r2SCAN shifted to the HSE06 gap run on AgNO3 (silver nitrate) (R3c) finished: ordinary-ray index of refraction at a wavelength of 589 nm = 2.03, refractive index at 589 nm for light polarized along c = 1.63; vs experimental value: AgNO3 (Pbca): refractive index 1.744 (293 K)
r2SCAN shifted to the HSE06 gap run on ordered Ba1.5Sr0.5YSbO6 (R3) finished: ordinary-ray index of refraction at a wavelength of 589 nm = 1.95, refractive index at 589 nm for light polarized along c = 1.94
r2SCAN shifted to the HSE06 gap + SOC run on Al(OH)2At·2H2O (C2/c) finished: nb(589 nm) = 1.75, refractive index n for 589 nm light polarised at 6° to the c axis = 1.76, refractive index nearly perpendicular to (100) at a wavelength of 589 nm = 1.82
r2SCAN+U shifted to the HSE06 gap run on Al2CrF9 (P-3m1) finished: ordinary-ray index of refraction at a wavelength of 589 nm = 1.40, refractive index at 589 nm for light polarized along c = 1.41
r2SCAN+rVV10 shifted to the HSE06 gap run on RbLi2Br3 (Immm) finished: refractive index at 589 nm for light polarized along a = 1.73, nb(589 nm) = 1.75, refractive index at 589 nm for light polarized along c = 1.73
r2SCAN shifted to the HSE06 gap run on Cm2SnS5 (Pbam) finished: refractive index at 589 nm for light polarized along a = 3.44, nb(589 nm) = 3.32, refractive index at 589 nm for light polarized along c = 3.23
r2SCAN shifted to the HSE06 gap run on Bi2ZrO5 (Pnma) finished: refractive index at 589 nm for light polarized along a = 2.71, nb(589 nm) = 2.71, refractive index at 589 nm for light polarized along c = 2.55
r2SCAN shifted to the HSE06 gap run on Nb2SeSBr2 (Imm2) finished: refractive index at 589 nm for light polarized along a = 2.48, nb(589 nm) = 1.31, refractive index at 589 nm for light polarized along c = 2.58